Calculated properties

GFN1-xTB (tight binding) predicts that hexagonal BP (#187) (under biaxial strain of +1% in the (0001) plane) has a lowest optical phonon at the zone centre (negative if imaginary) of -249.6 cm⁻¹.
PBE predicts that L10 CuAu (P4/mmm) has a lowest optical phonon at the zone centre (negative if imaginary) of 129.9 cm⁻¹.